{"formula": "K3Ce2HgS6", "sg": "C2/m", "xc": "r2SCAN+rVV10", "states at Fermi level with spin-orbit coupling [per eV per atom]": 0.90}
{"formula": "Sr3HgIn", "sg": "Cmcm", "xc": "r2SCAN meta-GGA", "states at Fermi level with spin-orbit coupling [per eV per atom]": 0.67}